Calculations on the etch step (*O)3Si(NH2) + HCl(g) → (*O)3SiCl + NH3(g) (HCl replacing NH2) on α-cristobalite SiO2(101) with 4.9 single silanols per nm² (1.63 nm² cell) with rev-vdW-DF2//r²SCAN+rVV10 (remark: r2SCAN+rVV10 missed its lab check on barriers; a higher saddle may lie on the way; the saddle covers only a later part of the step) yield an activation barrier (from the adsorbed state) of 0.77 eV.